{"formula": "OH⁻ attack on the Si-O bond of the cluster Si(OH)3-OC(O)CH3 representing deposited SiO2, aqueous phase", "case": "microsolvated by 3 extra waters, 1 mol/L etchant, associative route", "xc": "r2SCAN-D4/SMD//B3LYP-D4", "remark": "this method missed its lab check", "ΔG‡(25 °C, largest rise from reactants or any earlier minimum) [kJ/mol]": 49.8, "log₁₀(k_TST/s⁻¹) per bond (25 °C, [etchant] = 1 M)": 4.1}
{"formula": "α-aluminium oxide", "sg": "R-3c, #167", "case": "Be at the Al position (Be_Al), charge +2, spin 3/2, about C3 symmetry, nucleus: Al with 6 O at 1.85 to 1.97 Å, 1.92 Å from the atom with the most spin, mean of 3 alike", "xc": "HSE06", "remark": "the isotropic part lacks core polarization", "a_iso(²⁷Al) [MHz]": -5.56, "b(²⁷Al) = (A∥ − A_iso)/2 [MHz]": 0.42}
{"formula": "wet-etch step in which aqueous F⁻ with NH4⁺ cleaves the Si-Si bond of Si(SiH3)3-SiH3 (cluster model of Si)", "case": "3 more waters included explicitly, 1 mol dm⁻³ etchant with its components already associated, proceeds directly with no adduct", "xc": "ωB97M-V/SMD//B3LYP-D4", "remark": "this method missed its lab check", "Eel(reactant complex) − Eel(separated reactants) [kJ/mol]": -23.5, "electronic energy of the post-cleavage intermediate (new group on the central atom) minus the sum of the electronic energies of the isolated reactants [kJ/mol]": 62.7, "electronic energy of the hydrogen-transfer transition state (TS2) referenced to the infinitely separated reactants [kJ/mol]": 96.3, "electronic energy of the exit-channel complex relative to the separated-reactant asymptote [kJ/mol]": -51.9}
{"formula": "molybdenum monocarbide (MoC)", "sg": "P-6m2, #187", "case": "vacancy-assisted La migration, occupying the Mo lattice site, associated with a missing Mo atom", "xc": "PBEsol on r2SCAN geometries", "remark": "not checked against measurements; the host rearranges differently round the pair and the lone vacancy", "solute–vacancy binding enthalpy at 0 K (positive when the pair is bound) [eV]": 2.95}
{"formula": "upward diffusion of subsurface oxygen at the Al/Ru-terminated (110) facet of RuAl", "case": "initial state: most stable subsurface site down to 2.15 Å, final state: most stable surface site, 1.3 O atoms nm⁻²", "xc": "rev-vdW-DF2", "remark": "not checked against measurements", "energy barrier for the entire pathway, neglecting zero-point vibrational energy [eV]": 0.00, "zero-point vibrational energy (ZPVE) correction to the barrier height [eV]": -0.02, "attempt frequency at 300 °C [s⁻¹]": 6.1e+12}
{"formula": "reactant-side complex (gas-phase ligand exchange, TaH3(CH3O)2 + AlH3 → TaH4(CH3O) + AlH2(CH3O))", "case": "spin multiplicity 1", "xc": "ωB97M-V//ωB97X-D3(BJ)", "remark": "not checked against measurements", "H − H(separated reactants) at 298 K [kJ/mol]": -160.3}
{"formula": "Ti54N36O10 (amorphous)", "case": "amorphized by a melt-quench cycle", "xc": "PBEsol", "remark": "one sample is partly crystalline; a learned potential made the glass", "minimum O–O interatomic distance [Å]": 2.44, "O–N distance of closest approach [Å]": 2.49, "O–Ti distance of closest approach [Å]": 1.86, "minimum N–N interatomic distance [Å]": 2.50, "N–Ti distance of closest approach [Å]": 1.83, "minimum Ti–Ti interatomic distance [Å]": 2.44}
{"formula": "interstitial O near the interface of amorphous HfO2 on amorphous InGa3Zn2O8", "case": "5.9 Å into the amorphous InGa3Zn2O8 from interface 1, bonded to 1 Ga + 1 O + 1 Zn at charge 0, bonded to 3 Ga at charge -2", "xc": "TASK", "remark": "one site in one model; shallow levels aren't counted; includes a wider rearrangement of the stack; its depth differs with its charge", "thermodynamically stable charge state with EF at the valence band maximum of amorphous InGa3Zn2O8 [e]": 0.00, "equilibrium charge state at EF = EC in a-InGa3Zn2O8 [e]": -2}
{"formula": "InGaZnO4 (R3m) with Zr on 4% of the Zn sites (4.9×10²⁰ cm⁻³)", "case": "crystal with Ga and Zn in separate layers, periodic array of neutral dopants, at the undoped r2SCAN lattice", "xc": "r2SCAN", "remark": "not checked against measurements", "mean lattice strain Δa/a on cell relaxation [%]": 0.263, "relative change in lattice parameter c on relaxing the cell [%]": 0.407, "relative linear expansion perpendicular to c expected on cell optimization [%]": 0.192, "dopant lattice expansion coefficient β = (Δa/a)/N [Å3]": 5.37, "computed shift in band-gap energy when only the dopants' lattice strain is included [eV]": -0.034}
{"formula": "ClF3 precursor or reactant on an unpassivated monoclinic HfO2(001) surface", "case": "coverage 0.95 per nm², reacted: split into FCl (on O) and 2 × F (on Hf), 2 Cl-F bonds opened", "xc": "RPBE-D3//r2SCAN+rVV10", "remark": "not checked against measurements; the surface is metastable, as it has a lower form", "adsorption energy of the reacted state relative to the gas-phase molecule (negative if exothermic) [eV]": -4.38}
{"formula": "gas-phase reaction Mo(OH)3F3 + H2O → Mo(OH)4F2 + HF", "xc": "ωB97M-V//ωB97X-D3(BJ)", "remark": "this method missed its lab check on transition metals' reaction enthalpies", "enthalpy change of the reaction at 298 K [kJ/mol]": 25.2, "ΔrG(100 °C, 1 bar) [kJ/mol]": 25.1, "ΔrG(200 °C, 1 bar) [kJ/mol]": 25.0, "ΔrG(300 °C, 1 bar) [kJ/mol]": 24.7, "ΔrG(400 °C, 1 bar) [kJ/mol]": 24.3}
{"formula": "ZrN", "sg": "Fm-3m", "case": "free-standing 0.45 nm diameter [100] nanowire, 6 atoms per repeat, as Zr3N3", "xc": "r2SCAN", "remark": "magnetic here, unlike the bulk, perhaps spuriously; another spin state competes", "maximum atomic magnetic moment [μ_B]": 0.07, "lowest site magnetic moment (largest moment taken as positive) [μ_B]": -0.01, "net total of the atom-resolved magnetic moments (6-atom cell) [μ_B]": 0.16}
{"formula": "orthorhombic Hf0.5Zr0.5O2 capacitor with W(001) electrodes and 6.0 excess oxygen atoms per nm²", "case": "Zr atom (bonded to 6 O at 2.03 to 2.25 Å and 1 F at 2.09 Å; bonded to the added F; 3.2 Å into the orthorhombic Hf0.5Zr0.5O2 from the electrode's outer plane that the polarization points towards) at interstitial F (2.5 Å into the orthorhombic Hf0.5Zr0.5O2 from the electrode's outer plane that the polarization points towards) in a stack", "xc": "r2SCAN", "remark": "one small model of the interface; the stack has a lower, rebuilt form; includes a wider rearrangement of the stack", "ground-state Bader charge of Zr [e]": 2.68, "electron accumulation on the atom upon its core ionization, counted over bands within approx. 1 eV of the Fermi level": 0.60}
{"formula": "gaseous NiF(iPr-amd)", "case": "name: (N,N'-diisopropylacetamidinato)fluoronickel", "xc": "r2SCAN-D4//ωB97X-D3(BJ)", "remark": "not checked against measurements", "vertical ionisation energy (VIE) [eV]": 7.65, "adiabatic electron affinity (AEA) [eV]": 1.02, "anion VDE [eV]": 1.39}
{"formula": "Ni2AuSn4", "sg": "R-3m, #166", "case": "(10-10)-oriented single crystal, current direction [-12-10], completely diffuse boundary scattering at the surfaces", "xc": "r2SCAN + a Boltzmann size-effect model", "remark": "not checked against measurements; its bulk resistivity comes from a calculation that missed its lab check", "ρ_film (5 nm, 295 K) [μΩ·cm]": 20.0, "ρ_film (10 nm, 295 K) [μΩ·cm]": 14.1, "ρ_film (20 nm, 295 K) [μΩ·cm]": 10.9}
{"formula": "reaction AlH3(N(CH3)3)* → AlH3* + N(CH3)3* on Al-terminated θ-CuAl2(001) precovered with 1.1 iPr-amd per nm²", "case": "1.83 nm² cell, iPr-amd: N,N'-diisopropylacetamidinate", "xc": "rev-vdW-DF2", "remark": "this method missed its lab check on clean surfaces' barriers; the clean surface's cell may differ in width", "change in transition-state energy from the clean surface, with both energies relative to the gas [eV]": 0.21}